We ran r2SCAN+rVV10 on VTl2RbSe4 (space group I-42m) and found that its avg. Bader charge (Rb) is 0.80 e, its avg. Bader charge (Tl) is 0.54 e, its avg. Bader charge (V) is 1.43 e and its avg. Bader charge (Se) is -0.83 e.

We ran r²SCAN on RhYF7 (space group P2_1/c) and found that its avg. Bader charge (Y) is 2.45 e, its avg. Bader charge (Rh) is 2.09 e and its avg. Bader charge (F) is -0.65 e.

When Ni2ScGe2Si (space group I4/mmm) is calculated with r²SCAN, the avg. Bader charge (Sc) is 1.64 e, the avg. Bader charge (Ni) is -0.72 e, the avg. Bader charge (Ge) is -0.06 e and the avg. Bader charge (Si) is -0.08 e.

When Ti3MoRu (space group Cmcm) is calculated with r²SCAN, the avg. Bader charge (Ti) is 1.06 e, the avg. Bader charge (Mo) is -1.20 e and the avg. Bader charge (Ru) is -1.99 e.

When C5H11N (space group P2_1/c) is calculated with r2SCAN+rVV10, the avg. Bader charge (C) is 0.16 e, the avg. Bader charge (H) is 0.03 e and the avg. Bader charge (N) is -1.13 e.

We ran r2SCAN+rVV10 on Cr2Se9 (space group C2/c) and found that its avg. Bader charge (Cr) is 1.19 e and its avg. Bader charge (Se) is -0.26 e.

When C9H11Cu2N15 (space group P-1) is calculated with r2SCAN+rVV10, the avg. Bader charge (Cu) is 1.13 e, the avg. Bader charge (C) is 0.62 e, the avg. Bader charge (N) is -0.66 e and the avg. Bader charge (H) is 0.19 e.

When Zr2Mo3Si4 (space group Pnma) is calculated with r²SCAN, the avg. Bader charge (Zr) is 1.48 e, the avg. Bader charge (Mo) is 0.16 e and the avg. Bader charge (Si) is -0.86 e.

When TlBr2F (space group C2/m) is calculated with r2SCAN+rVV10, the avg. Bader charge (Tl) is 1.39 e, the avg. Bader charge (Br) is -0.35 e and the avg. Bader charge (F) is -0.69 e.

We ran r²SCAN on Pt2AgO6 (space group P-31m) and found that its avg. Bader charge (Ag) is 1.15 e, its avg. Bader charge (Pt) is 1.81 e and its avg. Bader charge (O) is -0.79 e.

We ran r2SCAN+U on Np2YO6 (space group P-1) and found that its avg. Bader charge (Y) is 2.28 e, its avg. Bader charge (Np) is 2.65 e and its avg. Bader charge (O) is -1.26 e.

When NiMoP (space group Pnma) is calculated with r²SCAN, the avg. Bader charge (Mo) is 0.82 e, the avg. Bader charge (Ni) is 0.00 e and the avg. Bader charge (P) is -0.82 e.

When Cu3Er3Sb4 (space group I-43d) is calculated with r²SCAN, the avg. Bader charge (Er) is 1.65 e, the avg. Bader charge (Cu) is -0.50 e and the avg. Bader charge (Sb) is -0.86 e.

We ran r²SCAN on Rh3Er2Ge (space group R-3m) and found that its avg. Bader charge (Er) is 1.52 e, its avg. Bader charge (Rh) is -0.97 e and its avg. Bader charge (Ge) is -0.11 e.

We ran r2SCAN+rVV10 on MgTlBr3 (space group Pnma) and found that its avg. Bader charge (Tl) is 0.70 e, its avg. Bader charge (Mg) is 1.71 e and its avg. Bader charge (Br) is -0.81 e.

We ran r2SCAN+rVV10 on CsScP2SeS6 (space group C2) and found that its avg. Bader charge (Cs) is 0.85 e, its avg. Bader charge (Sc) is 1.87 e, its avg. Bader charge (P) is 1.47 e, its avg. Bader charge (Se) is -0.29 e and its avg. Bader charge (S) is -0.90 e.